Simulation summary

Compound; System; Theory; Remark; Result
MgO; complex of fluorine incorporated on the oxygen sublattice and fluorine incorporated on the oxygen sublattice (FO–FO), ground-state configuration in each charge state; DD-r2SCAN; not checked against measurements; "relaxation volume in charge state 0 15.2 Å3; minimum dE_f/dε over defect orientations for biaxial tensile strain in the (001) plane, charge state 0 -289 meV/%; max. slope of formation energy vs. (001) biaxial tensile strain across orientational variants of the defect, charge 0 -216 meV/%; strain derivative of the defect formation energy for uniaxial stress along [110] (tensile strain positive), charge state 0, minimum over defect orientations -176 meV/%; strain derivative of the defect formation energy for uniaxial stress along [110] (tensile strain positive), charge state 0, maximum over defect orientations -95 meV/%"
La,Al-codoped t-Hf₀.₅Zr₀.₅O₂ (P42/nmc) with 6.25% La and 6.25% Al on the cation sublattice and 3.12% of O sites vacant for charge compensation; fully relaxed, single Hf₁₄Zr₁₄La₂Al₂O₆₂ SQS; r2SCAN+rVV10; the tetragonal cell is distorted, and is tetragonal only on average; "average AIM (Bader) charge of La 2.17 e; average AIM (Bader) charge of Hf 2.72 e; average AIM (Bader) charge of Zr 2.69 e; average AIM (Bader) charge of Al 2.57 e; average AIM (Bader) charge of O -1.37 e"